bulk ZrF4 (C2/c), etch reaction ZrF4(s) + DME(g) → ZrF4(DME)(g) (DME = 1,2-dimethoxyethane); rev-vdW-DF2//r2SCAN+rVV10 (remark: only r2SCAN+rVV10 has a lab check's verdict); overall reaction energy per atom removed 0.71 eV
bare m-ZrO2(-111) surface, reaction Zr* + 4 CH3SH(g) → Zr vacancy holding 4 H + Zr(SCH3)4(g) at a top Zr atom (originally bonded to 6 O), 1.33 nm² supercell; RPBE//r2SCAN+rVV10 (remark: r2SCAN+rVV10 missed its lab check on which materials etch); overall reaction energy per atom removed 1.23 eV
YF3(010) with one added YF3 unit, reaction Y* + 3 F* + 2 HCl(g) → YFCl2(g) + 2 HF(g) at the added Y atom (originally bonded to 6 F), 1.66 nm² cell; RPBE//r2SCAN+rVV10 (remark: r2SCAN+rVV10 missed its lab check on which materials etch); overall reaction energy per atom removed 2.06 eV
α-AlF3(01-12) at its sixfold-coordinated site, reaction Al* + 3 F* + THF(g) → Al vacancy + AlF3(THF)(g) at a top Al atom (originally bonded to 6 F), 1.92 nm² supercell; RPBE//r2SCAN+rVV10 (remark: not checked against measurements); overall reaction energy per atom removed 2.08 eV
InF3(01-12) slab, reaction In* + 3 F* + 3 H2O(g) → In vacancy + In(OH)3(g) + 3 HF(g) at a top In atom (originally bonded to 6 F), 1.17 nm² supercell; rev-vdW-DF2//r2SCAN+rVV10 (remark: r2SCAN+rVV10 missed its lab check on which materials etch); overall reaction energy per atom removed 5.08 eV
MnCl2(10-14), reaction Mn* + 2 Cl* + 2 N2H4(g) → Mn vacancy + MnCl2(N2H4)2(g) at a top Mn atom (originally bonded to 5 Cl), 1.58 nm² cell; HSE06-D3(BJ)//r2SCAN+rVV10 (remark: not checked against measurements); overall reaction energy per atom removed 0.75 eV
sixfold-coordinated site on ScF3(100), reaction Sc* + 3 F* + 2 PMe3(g) → Sc vacancy + ScF3(PMe3)2(g) at a top Sc atom (originally bonded to 6 F), 1.62 nm² supercell; HSE06-D3(BJ)//r2SCAN+rVV10 (remark: not checked against measurements; includes a rearrangement of the surface; the vacancy's form may be peculiar to r2SCAN+rVV10); overall reaction energy per atom removed 2.84 eV
ZnF2(110), reaction Zn* + 2 F* + THF(g) → Zn vacancy + ZnF2(THF)(g) at a top Zn atom (originally bonded to 5 F), 1.65 nm² cell; HSE06-D3(BJ)//r2SCAN+rVV10 (remark: not checked against measurements); overall reaction energy per atom removed 2.79 eV